Simulation summary

According to DD-r2SCAN, the complex formed by a substitutional B impurity and a substitutional Se impurity in diamond cubic Si (minimum-energy configuration at every charge state) has a lowest principal value of the elastic dipole (positive if it expands the crystal) (charge 0) of -8.0 eV, a middle principal value of the elastic dipole (positive if it expands the crystal) (charge 0) of -8.0 eV and a highest principal value of the elastic dipole (positive if it expands the crystal) (charge 0) of -4.4 eV.

According to r2SCAN+rVV10, the band of the C-H stretch of CH3 bonded to C (one mode per cell) at the reacting site after the step Pt(MeCp)Me3 → Pt(MeCp)Me2* + Me* on bare Mo(110) (1.1 nm² cell) (remark: such values missed their lab check in r2SCAN+rVV10; other bonds also changed, which the equation doesn't show; the product may have lower forms) has a harmonic wavenumber of 3043 cm-1, an anharmonic wavenumber (Morse estimate) of 2909 cm-1 and a harmonic wavenumber with D in place of H of 2247 cm-1.